Computed values

According to DD-r²SCAN, the Fᵢ–Vac(Ge) center in alpha-Ge (ground-state configuration in each charge state) has an Ω_rel at q = 0 of -3.4 Å^3, a minimum dE_f/dε over defect orientations for biaxial tensile strain in the (001) plane, charge state 0 of -19 meV/%, an upper bound over defect orientations of the formation energy change per unit tensile biaxial strain in the (001) plane, defect charge 0 of 98 meV/%, a lowest slope of formation energy vs. tensile strain among defect orientations, uniaxial stress along [110], charge 0 of -36 meV/% and a maximum ∂E_form/∂ε over orientations, uniaxial tension along [110] with lateral relaxation, charge state 0 of 132 meV/%.

At the DFT-r2SCAN level, one I atom captured by the Ru monovacancy in RuSi (space group Pm3̄m, No. 221) (I coordination: 8 Si + 6 Ru) (remark: rough, from a coarse k-mesh) shows an Ω_rel of 18.5 Å^3.

According to DD-r²SCAN, Sc on Hf's site next to Y on Hf's site in HfZrO4 (space group Pc) (an ordered alloy, in its lowest form at each charge) (remark: not checked against measurements) has an Ω_rel at q = 0 of 12.3 Å^3, a rate of change of formation energy with (001) in-plane biaxial tensile strain at charge 0 of -171 meV/% and a slope of defect formation energy vs. axial tensile strain, uniaxial stress in the [100] direction, q = 0 of -3 meV/%.

According to DFT-HSE06, the Fᵢ–Sr(Zr) center in monoclinic ZrO₂ (ground-state configuration in each charge state) (remark: not checked against measurements) has a ΔV_rel (q = -3, E_F = E_V) of 15.0 Å^3, a relaxation volume in charge state -3 with the Fermi level at the conduction band minimum of 16.7 Å^3, a gradient of formation energy against tensile biaxial strain, (001) plane, charge -3, p-type limit (E_F at VBM) of -315 meV/% and a ∂E_form/∂ε for [100] uniaxial loading with free lateral relaxation, tensile strain positive, charge -3, Fermi energy at the VBM of -139 meV/%.